Simulation summary

With GW (G0W0 from PBE), we obtain for La2ScAlO6 (space group R-3, no. 148) an onset of strong absorption (10 per μm) of 7.435 eV, a reflectance at 589 nm of 10.80 %, a refractive index at 589 nm of 1.979, an extinction coefficient at 589 nm of 0.000, a refractive index at 193 nm of 2.344 and an extinction coefficient at 193 nm of 0.000.

With DD-RSH-CAM, we obtain for CsICl6 (space group R-3) (-4.5% biaxial strain in the (0001) plane, other dimensions held) an onset of strong absorption (10 per μm) of 4.343 eV, a reflectance at 589 nm of 13.52 %, a refractive index at 589 nm of 2.163, an extinction coefficient at 589 nm of 0.000, a refractive index at 193 nm of 2.739 and an extinction coefficient at 193 nm of 1.057.

Calculations on H4CrO2I2 (space group Pmna, no. 53) (2.5 GPa) with r2SCAN+rVV10 yield an onset of strong absorption (10 per μm) of 3.520 eV, a reflectance at 589 nm of 12.91 %, a refractive index at 589 nm of 2.121, an extinction coefficient at 589 nm of 0.041, a refractive index at 193 nm of 2.315 and an extinction coefficient at 193 nm of 0.819.

With r2SCAN-L, we obtain for CrS2 (space group Fmm2, no. 42) (lattice fixed to that of VS2) an onset of strong absorption (10 per μm) of 0.980 eV, a reflectance at 589 nm of 51.68 %, a refractive index at 589 nm of 2.416, an extinction coefficient at 589 nm of 2.886, a refractive index at 193 nm of 0.956 and an extinction coefficient at 193 nm of 1.461.

With DFT (PBEsol), we obtain for Ca3Ga2O6 (space group I4/mmm) (+2% uniaxial strain along [100], other dimensions held) an onset of strong absorption (10 per μm) of 4.197 eV, a reflectance at 589 nm of 13.92 %, a refractive index at 589 nm of 2.190, an extinction coefficient at 589 nm of 0.001, a refractive index at 193 nm of 2.594 and an extinction coefficient at 193 nm of 0.916.

Calculations on Hg2Cd2S3Se (space group Pmm2) with r2SCAN meta-GGA yield an onset of strong absorption (10 per μm) of 2.210 eV, a reflectance at 589 nm of 23.91 %, a refractive index at 589 nm of 2.839, an extinction coefficient at 589 nm of 0.431, a refractive index at 193 nm of 2.022 and an extinction coefficient at 193 nm of 1.580.

With rev-vdW-DF2, we obtain for SnZnSi2O6 (space group R3, no. 146) (lattice fixed to that of SnZnGe2O6) an onset of strong absorption (10 per μm) of 3.273 eV, a reflectance at 589 nm of 13.45 %, a refractive index at 589 nm of 2.159, an extinction coefficient at 589 nm of 0.000, a refractive index at 193 nm of 1.807 and an extinction coefficient at 193 nm of 0.765.

With HSE06 hybrid DFT, we obtain for MgLiCuSiSTe3 (space group P1) an onset of strong absorption (10 per μm) of 2.961 eV, a reflectance at 589 nm of 21.65 %, a refractive index at 589 nm of 2.740, an extinction coefficient at 589 nm of 0.005, a refractive index at 193 nm of 2.261 and an extinction coefficient at 193 nm of 1.930.

With DFT (PBEsol), we obtain for Y5Ga3N8 (space group C222, no. 21) (lattice fixed to that of Sc5Ga3N8) an onset of strong absorption (10 per μm) of 2.100 eV, a reflectance at 589 nm of 28.83 %, a refractive index at 589 nm of 3.244, an extinction coefficient at 589 nm of 0.471, a refractive index at 193 nm of 2.633 and an extinction coefficient at 193 nm of 1.318.

With DFT (PBEsol), we obtain for BaYbCu2Se2F2 (space group P4mm, no. 99) (remark: doubtful: the pseudopotential, basis or grid may have caused an error) an onset of strong absorption (10 per μm) of 2.766 eV.

Calculations on LiSbO2 (space group P4/nmm, no. 129) with DD-RSH-CAM yield an onset of strong absorption (10 per μm) of 1.881 eV, a reflectance at 589 nm of 26.67 %, a refractive index at 589 nm of 2.887, an extinction coefficient at 589 nm of 0.800, a refractive index at 193 nm of 1.465 and an extinction coefficient at 193 nm of 1.434.

Calculations on cubic perovskite KNbO3 (+3% [001] uniaxial strain, lateral dimensions fixed) with r2SCAN meta-GGA yield an onset of strong absorption (10 per μm) of 2.708 eV, a reflectance at 589 nm of 21.00 %, a refractive index at 589 nm of 2.692, an extinction coefficient at 589 nm of 0.000 and a refractive index at 193 nm of 1.532. As measured, unstrained KNbO3 (Amm2) has a refractive index of 2.2912 (single crystal, at 600 nm).

With r2SCAN meta-GGA, we obtain for ScAlTa2O8 (space group P2) (on the lattice of LuAlTa2O8) an onset of strong absorption (10 per μm) of 4.677 eV, a reflectance at 589 nm of 14.36 %, a refractive index at 589 nm of 2.220, an extinction coefficient at 589 nm of 0.000, a refractive index at 193 nm of 2.112 and an extinction coefficient at 193 nm of 1.466.

Calculations on Pb5GeO8 (space group P-1, no. 2) (lattice fixed to that of SnPb5O8) with r2SCAN+rVV10 yield an onset of strong absorption (10 per μm) of 2.861 eV, a reflectance at 589 nm of 19.49 %, a refractive index at 589 nm of 2.581, an extinction coefficient at 589 nm of 0.000, a refractive index at 193 nm of 1.663 and an extinction coefficient at 193 nm of 1.472.

With r2SCAN meta-GGA, we obtain for CsRbI2O6 (space group Pm, no. 6) (lattice fixed to that of CsKI2O6) an onset of strong absorption (10 per μm) of 3.891 eV, a reflectance at 589 nm of 11.31 %, a refractive index at 589 nm of 2.013, an extinction coefficient at 589 nm of 0.000, a refractive index at 193 nm of 1.828 and an extinction coefficient at 193 nm of 0.692.

With r2SCAN-L, we obtain for Be6CdHgTe8 (space group F-43m, no. 216) an onset of strong absorption (10 per μm) of 2.819 eV, a reflectance at 589 nm of 27.11 %, a refractive index at 589 nm of 3.168, an extinction coefficient at 589 nm of 0.112, a refractive index at 193 nm of 1.384 and an extinction coefficient at 193 nm of 2.557.

Calculations on AuCl3 (space group P21/c) (+4.5% shear strain between [001] and [010]) with mBJ yield an onset of strong absorption (10 per μm) of 2.287 eV, a reflectance at 589 nm of 20.62 %, a refractive index at 589 nm of 2.653, an extinction coefficient at 589 nm of 0.153, a refractive index at 193 nm of 1.488 and an extinction coefficient at 193 nm of 0.156.

Calculations on Cd5ZnSTe5 (space group Pmm2) with r2SCAN meta-GGA yield an onset of strong absorption (10 per μm) of 2.544 eV, a reflectance at 589 nm of 24.91 %, a refractive index at 589 nm of 2.969, an extinction coefficient at 589 nm of 0.254, a refractive index at 193 nm of 1.786 and an extinction coefficient at 193 nm of 2.232.

With r2SCAN+rVV10, we obtain for Ga4PAsSb2 (space group Amm2, no. 38) (0.5 GPa) an onset of strong absorption (10 per μm) of 1.779 eV, a reflectance at 589 nm of 38.96 %, a refractive index at 589 nm of 4.139, an extinction coefficient at 589 nm of 0.844, a refractive index at 193 nm of 1.119 and an extinction coefficient at 193 nm of 2.552.

Calculations on PbZrF6 (space group Cmme, no. 67) with HSE06 hybrid DFT yield an onset of strong absorption (10 per μm) of 7.040 eV, a reflectance at 589 nm of 6.328 %, a refractive index at 589 nm of 1.672, an extinction coefficient at 589 nm of 0.000, a refractive index at 193 nm of 1.995 and an extinction coefficient at 193 nm of 0.000.

Calculations on TlAu2PO4 (space group I-42m, no. 121) (lattice fixed to that of KAu2PO4) with HSE06 hybrid DFT yield an onset of strong absorption (10 per μm) of 3.142 eV, a reflectance at 589 nm of 18.60 %, a refractive index at 589 nm of 2.516, an extinction coefficient at 589 nm of 0.029, a refractive index at 193 nm of 2.109 and an extinction coefficient at 193 nm of 0.634.

With MN12-SX, we obtain for ScBiO4 (space group Cmmm, no. 65) (-0.5% biaxial strain parallel to (010)) an onset of strong absorption (10 per μm) of 3.625 eV, a reflectance at 589 nm of 14.16 %, a refractive index at 589 nm of 2.207, an extinction coefficient at 589 nm of 0.000, a refractive index at 193 nm of 2.170 and an extinction coefficient at 193 nm of 0.480.

With DFT-LDA, we obtain for Y5AgSe8 (space group I-4, no. 82) ([001]–[100] shear strain: +3.38%) an onset of strong absorption (10 per μm) of 2.050 eV, a reflectance at 589 nm of 39.12 %, a refractive index at 589 nm of 4.267, an extinction coefficient at 589 nm of 0.543, a refractive index at 193 nm of 1.579 and an extinction coefficient at 193 nm of 2.177.

Calculations on ZrSeTe (space group I212121, no. 24) (+1% [010] uniaxial strain, lateral dimensions fixed) with DFT (PBEsol) yield an onset of strong absorption (10 per μm) of 1.565 eV, a reflectance at 589 nm of 37.87 %, a refractive index at 589 nm of 3.744, an extinction coefficient at 589 nm of 1.264, a refractive index at 193 nm of 1.482 and an extinction coefficient at 193 nm of 1.238.

With TPSS, we obtain for B1 MgTe (+1% axial strain in the [001] direction) an onset of strong absorption (10 per μm) of 2.608 eV, a reflectance at 589 nm of 30.32 %, a refractive index at 589 nm of 3.451, an extinction coefficient at 589 nm of 0.000, a refractive index at 193 nm of 1.334 and an extinction coefficient at 193 nm of 2.678.

Calculations on SrCu2GeO4 (space group P3221, no. 154) with r2SCAN meta-GGA yield an onset of strong absorption (10 per μm) of 2.587 eV, a reflectance at 589 nm of 17.53 %, a refractive index at 589 nm of 2.422, an extinction coefficient at 589 nm of 0.194, a refractive index at 193 nm of 2.014 and an extinction coefficient at 193 nm of 0.727.

With M06-SX, we obtain for BaNiCl6 (space group R-3m, no. 166) (1 GPa) an onset of strong absorption (10 per μm) of 2.075 eV, a reflectance at 589 nm of 33.30 %, a refractive index at 589 nm of 3.626, an extinction coefficient at 589 nm of 0.586, a refractive index at 193 nm of 1.237 and an extinction coefficient at 193 nm of 0.358.

Calculations on HgSnSeTe (space group P63mc) (at 1.5 GPa) with N12-SX yield an onset of strong absorption (10 per μm) of 1.679 eV, a reflectance at 589 nm of 38.16 %, a refractive index at 589 nm of 3.768, an extinction coefficient at 589 nm of 1.281, a refractive index at 193 nm of 1.533 and an extinction coefficient at 193 nm of 2.273.

Calculations on B4BiAsSb2 (space group Amm2) (+1.6% biaxial strain in the (001) plane) with LAK yield an onset of strong absorption (10 per μm) of 2.814 eV, a reflectance at 589 nm of 32.17 %, a refractive index at 589 nm of 3.620, an extinction coefficient at 589 nm of 0.071, a refractive index at 193 nm of 2.086 and an extinction coefficient at 193 nm of 3.110.

Calculations on InAl2As3 (space group Cm, no. 8) (Imm2-type ordering) with DFT (PBEsol) yield an onset of strong absorption (10 per μm) of 2.210 eV, a reflectance at 589 nm of 37.94 %, a refractive index at 589 nm of 4.181, an extinction coefficient at 589 nm of 0.326, a refractive index at 193 nm of 1.030 and an extinction coefficient at 193 nm of 2.490.

Calculations on CuCd2GaS4 (space group Pmn21) with HSE06 hybrid DFT yield an onset of strong absorption (10 per μm) of 3.424 eV, a reflectance at 589 nm of 20.22 %, a refractive index at 589 nm of 2.634, a refractive index at 193 nm of 2.745 and an extinction coefficient at 193 nm of 1.567.

With r2SCAN meta-GGA, we obtain for Rb4Te3Se (space group Pm, no. 6) an onset of strong absorption (10 per μm) of 1.878 eV, a reflectance at 589 nm of 28.72 %, a refractive index at 589 nm of 2.689, a refractive index at 193 nm of 1.563 and an extinction coefficient at 193 nm of 1.601.